Simulation summary

[PBEsol] alpha-cristobalite SiO2 (101) surface carrying 4.9 × 10¹⁴ single silanols/cm², band of the antisymmetric deformation of CH3 bonded to C (4 modes per cell) at the reacting site after the step O-H* + Hf(MeCp)2Me(OMe) → O-Hf(MeCp)2Me* + MeOH, A_cell = 1.6 nm² (remark: not checked against measurements; the product may have lower forms): absolute IR intensity A per cell (E-field perpendicular to the surface) = 14 km/mol